DFT results

| Compound | Symmetry | Theory | Calculated bandgap [eV] |
|---|---|---|---|
| C<sub>4</sub>N<sub>4</sub>S<sub>4</sub>Cl<sub>2</sub> | Pbca | HSE06 | 1.77 |
| RaMnS2 | Cmcm | r2SCAN+rVV10 | 2.11 |
| LiB<sub>2</sub>N<sub>2</sub>H<sub>11</sub> | P2<sub>1</sub>/c | HSE06 | 6.36 |
| MgH<sub>2</sub>P<sub>2</sub>O<sub>7</sub> | C2/c | HSE06 | 7.94 |
| K2Be2Si3O9 | P21/c | HSE06 | 6.67 |
| Sr<sub>2</sub>GeTe<sub>4</sub> | Ama2 | HSE06 | 1.18 |
| Fe<sub>2</sub>PdP<sub>4</sub>O<sub>14</sub> | P2<sub>1</sub>/c | HSE06 | 3.37 |
| SnPtRhSc | F-43m | HSE06 | 0.00 |
| Pa<sub>2</sub>AgLiO<sub>6</sub> | R3 | HSE06 | 4.21 |
| Sc<sub>6</sub>GeSi<sub>2</sub>Se<sub>3</sub> | C2/m | HSE06 | 0.00 |
| CuBiSrOSe<sub>2</sub> | P2<sub>1</sub>/m | HSE06 | 1.90 |
| C<sub>12</sub>H<sub>16</sub>S<sub>2</sub> | Pc | r2SCAN+rVV10 | 3.68 |
| Pb<sub>3</sub>La<sub>5</sub>Sb | P6<sub>3</sub>/mcm | HSE06 | 0.00 |
| URaRbO<sub>4</sub> | I4mm | r2SCAN+U | 2.37 |
| PbAg<sub>2</sub>Cl<sub>4</sub> | C2/m | r2SCAN+rVV10 | 3.03 |
| ZrAmCrEuO<sub>6</sub> | F-43m | r2SCAN+U | 0.00 |